Computed values

With DFT-HSE06, we obtain for Cs2ZnPb [Cmcm] a calculated E_g of 0.70 eV.
Calculations on ordered Ge0.4Si0.6Se [Pnma] with r2SCAN+rVV10 yield a ρ of 4.59 g cm⁻³, an energy relative to competing phases of 309 meV/atom and an E_coh per atom of 3.68 eV per atom.
Calculations on FePaO4 [I41/amd] with DFT-r2SCAN yield a V/N of 13.5 Å^3/atom.
With DFT-r2SCAN, we obtain for Fe8B15C [P1] a ρ of 6.07 g cm⁻³, an energy relative to competing phases of 164 meV/atom, an E_coh per atom of 5.78 eV per atom and a D(E_F) of 0.06 per eV per atom.
With r2SCAN+U, we obtain for Mg3Ni2Fe3GaO11 [R3m] an elastic shear modulus of 54 GPa and an E of 139 GPa.
Calculations on Y2Ga3 [Immm] with DFT-r2SCAN yield a maximum local moment m_max of 0.11 μB, a saturation magnetic polarisation J_s of 0.06 T, a modulus of the electron spin polarization P(E_F) of 3 % and a min(E_non-FM) − E_FM of 8 meV per magnetic atom.
Calculations on YGaMoO6 [P-31c] with DFT-r2SCAN yield a ρ of 5.34 g cm⁻³, an energy relative to competing phases of 98 meV/atom and an E_coh per atom of 5.87 eV per atom.
Calculations on Cs10MoAs14O3SI2 [P1] (NM calculation) with r2SCAN+rVV10 yield a ρ of 4.13 g cm⁻³ and an E_coh per atom of 3.28 eV per atom.
With DFT-r2SCAN, we obtain for YCo3Si [Imma] a V/N of 15.3 Å^3/atom.
Calculations on Mn2Fe3Ga [P-3m1] with DFT-r2SCAN yield a net magnetic moment μ of 0.00 Bohr magnetons per atom.
With DFT-r2SCAN, we obtain for Mn2CoSi [P4/nmm] a ρ of 6.81 g cm⁻³, an energy relative to competing phases of 45 meV/atom, an E_coh per atom of 4.29 eV per atom and a D(E_F) of 0.45 per eV per atom.
Calculations on Sn3O5 [P21/c] with r2SCAN+rVV10 yield a ρ of 6.58 g cm⁻³, an energy relative to competing phases of 11 meV/atom and an E_coh per atom of 4.90 eV per atom.
With DFT-r2SCAN, we obtain for MnFe5 [F-43m] a V/N of 12.2 Å^3/atom.
Calculations on CoGe7 [Pmn21] with DFT-r2SCAN yield a V/N of 20.8 Å^3/atom.
With DFT-r2SCAN, we obtain for TiV8 [I4/mmm] a V/N of 14.2 Å^3/atom.
Calculations on LiCo(CO3)2 [R-3] with r2SCAN+U yield a ρ of 3.62 g cm⁻³.